With r2SCAN+U, we obtain for TaVO4 (space group I4_1md) a maximum local magnetic moment of 1.54 μB, a magnetization of 0.35 T and a magnetic energy difference ΔE = E_other − EFM (lowest-energy other order) of 6 meV per magnetic atom. With r2SCAN+U, we obtain for Hf3V4O16 (space group P-1) a ΔHf of -2.90 eV/atom. Calculations on LaTe (space group P-6m2) with DFT-r2SCAN (remark: the magnetic order is undecided) yield a maximum local magnetic moment of 0.34 μB, a magnetization of 0.15 T, a magnitude of the spin polarization at the Fermi level of 16 % and a magnetic energy difference ΔE = E_other − EFM (lowest-energy other order) of -0.2 meV per magnetic atom. With r2SCAN+rVV10, we obtain for Bi6ZrTe5 (space group P-3m1) a ρ_calc of 7.98 g cm⁻³, a formation energy with respect to competing phases of 39 meV/atom, a cohesive energy per atom of 3.16 eV/atom and a DOS at the Fermi level of 0.23 per eV per atom. With r2SCAN+U, we obtain for Pb7Mn4O15 (space group Pc) a mean atomic volume of 14.2 Å³ per atom. With DFT-HSE06, we obtain for ScBO3 (space group P2_1/c) a calculated Eg of 6.33 eV. Calculations on Na3SnBi2 (space group Fmm2) with r2SCAN+rVV10 yield a polarization contrast in reflectance at 1064 nm of 34 points. With r2SCAN+rVV10, we obtain for MgMo3Te4I4 (space group R3m) a mean atomic volume of 29.5 Å³ per atom. Calculations on Zr3SeS5 (space group P31m) with r2SCAN+rVV10 yield a static dielectric constant of 31.1. Calculations on Ca6AgIn2 (space group P4_2/mnm) with DFT-r2SCAN yield a modulus of rigidity of 21 GPa and a Young's modulus E of 50 GPa. With r2SCAN+rVV10, we obtain for the (100) surface of Rb2SnTe4 (space group Pnma) a surface formation energy of 0.27 J/m^2. With DFT-r2SCAN, we obtain for Cs2Li2SnO4 (010) (space group P-1) an ionisation energy of 4.09 eV. Calculations on FrNb3O8 (space group P2_1/m) with DFT-HSE06 yield a mean atomic volume of 17.9 Å³ per atom. Calculations on ZnIn2GeN4 (110) (space group I-42m) with r2SCAN+rVV10 yield a surface formation energy of 1.88 J/m^2. Calculations on Zr5Cu4 (109) (space group I4/mmm) with DFT-r2SCAN yield a surface formation energy of 1.70 J/m^2. With DFT-r2SCAN, we obtain for AcP (space group Fm-3m) a compression modulus of 70 GPa. Calculations on SmPd5Ag4 (space group P4/mmm) with DFT-r2SCAN yield a ΔHf of -0.38 eV/atom. Calculations on MgZnO2 (space group R3m) (temperature: 300, grain: 20) with Boltzmann equation in PET-MAD, on a structure that the potential relaxed and DFT didn't yield a MLIP-BTE fraction of phonon thermal conductivity arising from intermode tunneling at 300 K of 0.83 %, a fraction of the scattering of heat-carrying phonons arising from four-phonon (4ph) processes at 300 K in a Boltzmann transport calculation with a machine learning interatomic potential (MLIP) of 5.6 %, a Λ50 at 300 K (phonon BTE, MLIP) of 54.7 nm, a phonon thermal conductivity along a at 300 K from the BTE with MLIP force constants of 49.79 W/(m·K), a MLIP-BTE κl ∥ b at 300 K of 49.79 W/(m·K) and a phonon thermal conductivity along the c axis at 300 K from the BTE with an ML potential of 28.71 W/(m·K). With DFT-r2SCAN, we obtain for AgCu2AlGeS5 (space group Cc) a calculated minimum direct band gap of 1.06 eV. Calculations on Sr3Ag8TiNb3O13 (space group P4/n) with r2SCAN+rVV10 yield a magnetic moment of 0.00 μB/atom. With DFT-r2SCAN, we obtain for HfWRe2N6 (space group Amm2) (temperature: 300) a four-phonon scattering fraction for heat-carrying modes at 300 K from the Boltzmann transport equation with r2SCAN of 1.6 % and a thermal-conductivity-weighted median phonon mean free path at 300 K from r2SCAN BTE calculations of 101.6 nm. Calculations on Mo3AlC (space group Cmcm) with DFT-r2SCAN yield a ΔHf of -0.11 eV/atom. With r2SCAN+U, we obtain for AlVO4 (space group C222_1) a mean atomic volume of 19.9 Å³ per atom. With Boltzmann equation in the hybrid HSE06, we obtain for Mg3BeS4 (space group Pmn2_1) a relative weight of the Wigner coherence term in κ_lat at 300 K (BTE with the HSE06 hybrid functional) of 1.17 %, a max-to-min anisotropy ratio of the phonon thermal conductivity at 300 K from HSE06 BTE calculations of 1.14, a smallest eigenvalue of the HSE06 κl tensor at 300 K of 17.4 W/(m·K), an average fractional linewidth Γ/ω at T = 300 K from the HSE06 phonon BTE of 0.66 % and a mean phonon thermal conductivity at 300 K from Boltzmann transport with the HSE06 hybrid functional of 18.53 W/(m·K).